A Ga atom (neighbours O at 1.90, 1.94, 1.98 and 1.98 Å; H at 1.61 Å; nearest metal In at 2.97 Å; 1.61 Å from the defect) at an O vacancy holding one H (charge -1; as H on metal; the missing O was bonded to 2 In, 1 Ga and 1 Zn; nearest metals In at 2.1 Å, Ga at 2.1 Å, Zn at 2.2 Å, In at 2.3 Å and Zn at 3.3 Å) in amorphous InGaZnO4 was studied in r²SCAN (remark: not checked against measurements; a learned potential made the glass; it may ionize in a larger cell; metals trap two of the electrons, and in HSE06 such forms are almost never as stable as charge +1; without the cell's charged background, about 0.2 eV higher per unit of positive charge; with the core hole its sign may differ), where its Ga 1s XPS binding energy shift (initial-state approximation) referenced to the mean of all Ga sites in the defect-free film equals 0.48 eV and its Ga 1s binding energy shift without final-state effects, relative to the same atom in the absence of the defect equals 0.08 eV.
Within PBEsol, Y migration by the vacancy mechanism in bixbyite In2O3 (Ia-3) (path: the lowest for long-range travel, on In's site, paired with a vacancy of In, charge -3) (remark: a rival form or path lies close; not checked against measurements) is found to have a minimum eigenvalue of ΔPij = Pij(saddle) − ⟨Pij(ground state)⟩, averaged over orientations, P being the elastic dipole tensor (positive for expansion) of -10.8 eV, a second-largest eigenvalue of the migration dipole tensor P_sad − ⟨Pgs⟩, ground state averaged over its orientations, positive sign for dilation of -0.3 eV and a ΔP_max, largest principal elastic dipole of the transition state after subtracting the orientation-averaged ground-state dipole (positive for dilatation of the crystal) of 7.6 eV.
a free-standing (100) film of 12 cation layers cut from rock salt (Fm-3m) MgO (bare) was studied in r2SCAN on r2SCAN+rVV10 geometries (remark: not checked against measurements), where its surface formation energy (mean of both faces) equals 1.10 J m⁻², its energy relative to the bulk rock salt (Fm-3m) phase equals 99.9 meV per cation and its absolute difference in E_vac between the top and bottom surfaces equals 0.00 eV.
Within r²SCAN, Ta diffusion via vacancies in AlNi (Pm-3m) (substituting for Al, as a complex with a vacant Al site) is found to have a net Bader charge of the Ta atom in the transition state of 1.18 e, a local magnetic moment on Ta in the transition state of 0.0 μ_B, a transition-state relaxation volume of 6.1 Å^3, a minimum Ta-Ni distance at the transition state of 2.47 angstrom and a minimum Ta-Al distance at the transition state of 2.84 angstrom.
Within ωB97M-V//ωB97X-D3(BJ), gaseous SnH3(NEt2) (name: (diethylamido)trihydridotin) (remark: not checked against measurements) is found to have an ionisation energy (vertical) of 7.86 eV and an adiabatic ionisation energy of 7.28 eV.
the gas-phase reaction Zr(NHEt)(NMe2)3 → Zr(NH2)(NMe2)3 + C2H4 was studied in ωB97M-V//PBE0-D3(BJ) (remark: not checked against measurements), where its enthalpy change of the reaction at 298 K equals 65.6 kJ mol⁻¹, its reaction Gibbs free energy at 298 K and 1 bar equals 15 kJ mol⁻¹, its reaction Gibbs free energy at 500 K and 1 bar equals -22 kJ mol⁻¹ and its reaction Gibbs free energy at 700 K and 1 bar equals -59 kJ mol⁻¹.
β-Ga2O3:Tl (C2/m) with [Tl] = 3.2×10²¹ cm⁻³ (8.33% of the Ga sites) (dopants: neutral and periodic, site neighbors: 6 O, lattice: undoped r2SCAN, site symmetry: m, SOC: off) was studied in HSE06 on r2SCAN geometries (remark: not checked against measurements), where its doping-induced shift of the lowest sublevel of the split valence band edge equals -0.269 eV, its spectral weight (SW) of the lowest of the levels split from the top of the valence band equals 17 %, its doping-induced shift of the second-lowest VBM-derived level equals 0.011 eV and its spectral weight of the second-lowest sublevel of the split valence band edge equals 70 %.
An O atom (in Cl2HHfO2; bonded to H, O and Hf) of the adsorbed product of the step O-HfCl3* + H2O2 → O-HfCl2(OOH)* + HCl (earlier: HfCl4 binds at O-H and loses Cl as HCl) on α-cristobalite SiO2(101) slab with single (Q3) silanols at a coverage of 4.9 nm⁻² (surface coverage 0.61 nm⁻²) was studied in r2SCAN ΔSCF on r2SCAN+rVV10 geometries (remark: its lab check passed, but had no case like this; the product may have lower forms), where its initial-state component of the O 1s binding energy shift with respect to the substrate line equals 2.97 eV.